Computed values

Within r2SCAN ΔSCF, a Ga atom (neighbours O at 1.81, 1.82, 1.84 and 1.93 Å; nearest metal Ga at 2.90 Å; 2.45 Å from the defect) at interstitial H (charge +1; as a hydroxyl; nearest metals Ga at 2.5 Å, Zn at 2.5 Å, Ga at 2.7 Å, Ga at 3.4 Å and In at 3.4 Å) in amorphous InGaZnO4 quenched at 270 K/ps (remark: not checked against measurements; a learned potential made the glass; without the cell's charged background, about 0.2 eV higher per unit of positive charge) is found to have a Ga 2p BE shift vs. mean Ga BE of the defect-free film of 0.54 eV.